{"compound": "amorphous SiO₂ surface at a coverage of 4.1 OH per nm²", "system": "C atom (in a molecule with no bond to the surface; bonded to H, N and C; one of 2 alike) of intact adsorbed pyridine, adsorbed at an areal density of 0.69/nm²", "method": "PBEsol ΔSCF on r²SCAN+rVV10 geometries", "remark": "its lab check passed, but had no case like this; one small patch, and a learned potential made the glass; the surface is metastable, as it has a lower form", "C 1s binding energy (referenced to the vacuum level of the adsorbate-free surface, calibrated to one measured line) [eV]": 291.30}
{"compound": "(2×2)-O_hcp/Ru(0001) at θ_O = 0.25", "system": "C atom (bonded to 3 H and C) of intact adsorbed RuCpEt(CO)2, adsorbed at an areal density of 0.99/nm²", "method": "r²SCAN ΔSCF on r²SCAN+rVV10 geometries", "remark": "its lab check passed, but had no case like this; at best metastable, as a reacted form is lower; the hole is probably overscreened in this small cell", "C 1s BE (vs. EF, one-point calibration to experiment) [eV]": 284.61}